First-principles data

Compound, Symmetry, System, Method, Remark, Result
Ge3Te4, No. 166, "point defect Sn(Ge) (site 1 of 2), 1 out of 12", DFT (LDA), doubtful: it includes the strain energy of another functional's geometry, substitution energy -0.23 eV
SrReF6, No. 225, -, DFT (LDA), doubtful, mean electron mass 3.50 electron masses
Mn2FePtNiPd7, Cm, -, DFT-PBEsol, -, volume 13.9 Å³ per atom
NbMoSn2S8, No. 25, "neutral point defect Nb(Sn) (site 2 of 2), periodic cell with 24 atoms", LAK, -, density of states within about 0.4 eV of the Fermi level 0.354 states/eV per atom
Hf2MoFe3, R-3m, "Re substituting for Mo, 1 in 4", hybrid DFT (HSE06), not the ground state; doubtful: it includes the strain energy of another functional's geometry, substitution energy -0.81 eV
vanadium(II) selenide, No. 63, "point defect Mg(V), 1 out of 16", hybrid DFT (HSE06), -, calculated widest gap near the Fermi level 2.499 eV; calculated gap between filled and empty levels 2.499 eV; net spin moment of the cell 3 μB; largest spin moment on one atom 2.627 μB
BaCu2Al, -, "thin film exposing the (10-10) face, thickness t ≈ 7 Å (ordered-cell indices), Co substitution at the outermost Cu sites", HSE12s, "doubtful: the run may have ended in a false, metastable or unconverged electronic or spin state", density of states within about 0.2 eV of the Fermi level 0.579 states/eV per atom
Ru3Ni2Al5, No. 10, -, DFT-PBEsol, -, volume 12.7 Å³ per atom
Ca4ZnAl, No. 123, "(110) surface, film 7.8 angstroms in thickness", DFT (LDA), -, calculated band gap 0.00 eV
HfSnS4, No. 26, "2D sheet, 2-layer-thick film", vdW-DF-cx, -, ionization potential 6.48 eV
double perovskite Ca2ScOsO6, -, -, hybrid DFT (HSE06), not the ground state, volume 11.9 Å³ per atom
CdHgZn3Te5, No. 1, "neutral point defect Hg(i), periodic cell with 30 atoms", hybrid DFT (HSE06), -, calculated widest gap near the Fermi level 0.985 eV; calculated gap between filled and empty levels 0.985 eV
Ba2Al, No. 139, "neutral point defect Ba(i), periodic cell with 27 atoms", DFT (r2SCAN), -, density of states within about 0.4 eV of the Fermi level 0.853 states/eV per atom
KHgC2N2I, Cmcm, "Rb substituting for K, 1 in 6", hybrid DFT (HSE06), -, substitution energy -0.08 eV
V6IrGe, No. 200, "neutral point defect Va(Ir), periodic cell with 32 atoms", DFT (r2SCAN), -, mean outward shift of the defect site's first shell of neighbours -0.025 Å; largest shift of a host atom 0.032 Å
HfTaSe2Te2, No. 12, -, HSE06+D3(BJ), doubtful: it includes the strain energy of another functional's geometry, energy of formation -0.89 eV per atom
ordered AlP0.25Sb0.75, No. 160, "neutral point defect Sb(P), periodic cell with 32 atoms", DFT (r2SCAN), -, mean outward shift of the defect site's first shell of neighbours 0.173 Å; largest shift of a host atom 0.221 Å
CaAu2SiSe4, No. 23, -, DFT-PBEsol, -, volume 24.8 Å³ per atom
SnGeIn4Te8, P2/m, -, r2SCAN+rVV10, -, mean distance from Ge to its 6 nearest neighbours 2.986 Å; mean distance from Sn to its 6 nearest neighbours 3.068 Å
BaMgGe, P213, "(110) surface, 10.2 Å film", HSE12s, -, ionization potential 2.53 eV
LuYO4, No. 8, "(010) surface, film 7.3 angstroms in thickness", HSEsol+SOC, -, ionization potential 5.15 eV
FeRhAl2, No. 123, -, BEEF-vdW, doubtful: it includes the strain energy of another functional's geometry, energy of formation -0.71 eV per atom
Nb2CN, Cmc21, "(110) surface, 8.2 Å film", DFT (LDA), -, density of states within about 0.2 eV of the Fermi level 0.618 states/eV per atom
SrMgRh4, No. 216, -, DFT (r2SCAN), -, lattice constant a 7.485 Å
In2Ga3PAs4, Cm, "neutral In vacancy, 30-atom cell, from the pure elements", DFT (LDA), doubtful: it includes the strain energy of another functional's geometry, defect formation energy 3.44 eV
nickel(II) molybdate, No. 63, "(110) surface, film 14.1 angstroms in thickness", DFT (r2SCAN), -, ionization potential 5.30 eV
Co5Si, No. 123, -, DFT-PBEsol, -, density of states within about 0.2 eV of the Fermi level 1.004 states/eV per atom; spin polarisation near the Fermi level -61.84 %; shear modulus (Hill average) 107.2 GPa; Young's modulus (Hill average) 279.8 GPa; elastic constant C11 373.6 GPa; elastic constant C12 114.1 GPa
Ga2O3, Pbcn, "(010) surface, 7.5 Å film", HSEsol, -, ionization potential 7.69 eV
Ba2SrTaO6, No. 12, -, DFT (r2SCAN), -, shortest distance between two atoms 1.990 Å
CaLa5, No. 123, "point defect Hf(Ca), 1 out of 4", DFT (r2SCAN), -, density of states within about 0.4 eV of the Fermi level 1.400 states/eV per atom
BiInF6, No. 148, "neutral point defect Va(In), periodic cell with 32 atoms", DD-PBE0, doubtful, calculated widest gap near the Fermi level 3.656 eV
AgAuB2O4, No. 5, -, PBEsol+D3(BJ), doubtful: it includes the strain energy of another functional's geometry, energy of mixing from AgBO2 and AuBO2 in the C2/c structure -10.61 meV/atom